Simulation summary

With PBEsol, we obtain for Fe₅Co₂Pd (I4̄m2) an average distance from each atom to its closest neighbor of 2.436 Å, a unit-cell parameter a of 3.980 Å and a unit-cell parameter c of 11.69 Å.

With SCAN0, we obtain for C₁₂H₁₁Cl₃CoN₆ (P1̄) (at 3 GPa) a highest spin magnetic moment among all atomic sites of 2.683 μB.